DFT results

Calculations on glassy Ta-B (32 at.% B, balance Ta) with r2SCAN meta-GGA (remark: a learned potential made the glass) yield a volumetric mass density of 14.5 g cm⁻³.
Calculations on glassy Co-Fe-B (28 at.% Fe and 15 at.% B, balance Co) with r2SCAN meta-GGA (remark: a learned potential made the glass) yield a mass per unit volume of 8.127 g cm⁻³, a mean coordination number of 12.335, an avg. bond length of 2.454 Å and a formation energy E_f of 0.025 eV atom⁻¹.
With r2SCAN+rVV10, we obtain for amorphous Al71Hf18Si11 oxide (remark: a learned potential made the glass) a mass per unit volume of 4.473 g cm⁻³, a tensile modulus of 149.385 GPa, an average cation coordination number of 4.860, an avg. bond length of 1.861 Å and a formation energy E_f of -3.292 eV atom⁻¹.
With a learned potential, we obtain for Se-Te-Sb-As glass (18.2 at.% Te, 13 at.% Sb and 11 at.% As, balance Se) a density (d) of 4.914 g cm⁻³ and a number density n of 31.835 atoms/nm³.